Compound; Symmetry; Case; Theory; RMS displacement of Ni along one axis at 0 K (r2SCAN+U) [Å]; RMS displacement of Ni along one axis at 298 K (r2SCAN+U) [Å]
monoclinic Na4NiO3; Cc; element: Ni; harmonic phonons (r2SCAN+U, with PBEsol+U's Born charges); 0.0471; 0.103